## Cd3SSeTe in Imm2, on the lattice of Hg3SSeTe
r²SCAN results
frequency of the lowest Γ-point optical mode (negative values denote imaginary frequencies): 37.48 cm-1

## Zr2GeSnO8 in I-4
GGA-PBEsol results
frequency of the lowest Γ-point optical mode (negative values denote imaginary frequencies): 52.15 cm-1
mean electronic dielectric constant ε_∞: 5.132
direction-averaged n(0): 2.265
signed birefringence (n_ε − n_ω): -0.076

## GaIn4P2As3 in Imm2, +3% biaxial strain in the (001) plane
GGA-PBEsol results
frequency of the lowest Γ-point optical mode (negative values denote imaginary frequencies): 45.20 cm-1

## In5AgCa in P4/mmm
PET-OMat-S (machine-learned potential) results
frequency of the lowest Γ-point optical mode (negative values denote imaginary frequencies): 43.18 cm-1

## MgHf3N4 in Pm-3m
GGA-PBEsol results
frequency of the lowest Γ-point optical mode (negative values denote imaginary frequencies): 140.0 cm-1
dimensionless electron–phonon coupling λ_el-ph: 0.443
electron mean free path at 300 K: 9.756 nm

## Al2PtNi in P4/mmm, under uniaxial strain of -0.8% in the [001] direction
GGA-PBEsol results
frequency of the lowest Γ-point optical mode (negative values denote imaginary frequencies): 110.9 cm-1

## Al5As2Sb3 in I-4m2
PET-OMAD-S (machine-learned potential) results
frequency of the lowest Γ-point optical mode (negative values denote imaginary frequencies): 52.42 cm-1
mean phonon thermal conductivity κ_ph at a temperature of 300 K: 22.79 W/m-K
300 K lattice thermal conductivity (LTC) transverse to the c axis: 26.48 W/m-K
mean κ_lat of the monoisotopic crystal at T = 300 K: 23.05 W/m-K

## Ca3AuN in Pm-3m, +2.4% uniaxial strain along [001], other dimensions held
GGA-PBEsol results
frequency of the lowest Γ-point optical mode (negative values denote imaginary frequencies): 62.79 cm-1

## LaPdIrGe2 in I-4m2
GGA-PBEsol results
frequency of the lowest Γ-point optical mode (negative values denote imaginary frequencies): 92.32 cm-1
ρ_ph(300 K) in the ab plane: 70.62 μΩ-cm
phonon-limited resistivity along the c axis at 300 K: 62.93 μΩ-cm
dimensionless electron–phonon coupling λ_el-ph: 0.690
electron mean free path at 300 K: 2.851 nm

## zinc-blende HgSe in F-43m, +2% biaxial strain in the (110) plane, other dimensions held
r²SCAN results
frequency of the lowest Γ-point optical mode (negative values denote imaginary frequencies): 101.4 cm-1

## InAl3S4 in P63mc
rVV10 results
frequency of the lowest Γ-point optical mode (negative values denote imaginary frequencies): 15.24 cm-1

## NbRb3SeTe3 in R3m, +1.2% biaxial strain parallel to (0001)
r²SCAN results
frequency of the lowest Γ-point optical mode (negative values denote imaginary frequencies): 33.39 cm-1
mean electronic dielectric constant ε_∞: 4.386
direction-averaged n(0): 2.094